Calculated properties

- Bi7Gd17O36 (P3m1): DFT-r2SCAN formation energy -2.96 eV/atom
- HIn2K5LiNS5 (Cc): r2SCAN+rVV10 formation energy -1.06 eV/atom
- KAgMgSnO4 (P21/c): r2SCAN+rVV10 formation energy -1.87 eV/atom
- Ag2S12W5 (P2): r2SCAN+rVV10 formation energy -0.67 eV/atom
- CHfZr (P3m1): DFT-r2SCAN formation energy -0.70 eV/atom
- MnN3Ti2 (Cm): DFT-r2SCAN formation energy -1.44 eV/atom
- strontium monogermanide (SrGe) (Pnma): DFT-r2SCAN formation energy -0.71 eV/atom
- Mg4Sn5O14 (P-1): DFT-r2SCAN formation energy -2.21 eV/atom
- BaPtSr (R3m): r2SCAN+rVV10 formation energy -0.64 eV/atom
- CaLaPd2 (Pmc21): DFT-r2SCAN formation energy -0.78 eV/atom
- MgO2Zn (P3m1): DFT-HSE06 formation energy -2.13 eV/atom
- CaMgSe2 (Fd-3m): r2SCAN+rVV10 formation energy -1.89 eV/atom
- AlGaGeZr (I-4m2): DFT-r2SCAN formation energy -0.45 eV/atom
- hafnium carbonate (Hf(CO3)2) (P2_1/c): DFT-r2SCAN formation energy -2.16 eV/atom
- Ti8P9 (P63/mmc): DFT-r2SCAN formation energy -1.20 eV/atom
- Nb3CuC2S2 (P3m1): DFT-r2SCAN formation energy -0.78 eV/atom
- BC18F15O2 (P-1): r2SCAN+rVV10 formation energy -0.91 eV/atom
- KTlBaPt2Ir4B7N7Te12 (P3): r2SCAN+rVV10 formation energy -0.83 eV/atom
- Tb5Ag2Sb (Pna21): r2SCAN+rVV10 formation energy -0.48 eV/atom
- indium arsenate (InAsO4) (P2/c): r2SCAN+rVV10 formation energy -1.61 eV/atom [observed: InAsO4 (phase not stated): formation enthalpy -233.8 kcal/mol (298 K)]
- CaSi3Sr4 (I4/mcm): DFT-r2SCAN formation energy -0.51 eV/atom
- OS2Y2 (Pnma): DFT-r2SCAN formation energy -2.95 eV/atom
- Lu2PtGa (Fm-3m): DFT-r2SCAN formation energy -0.96 eV/atom
- AlSiTa (Fdd2): r2SCAN+rVV10 formation energy -0.38 eV/atom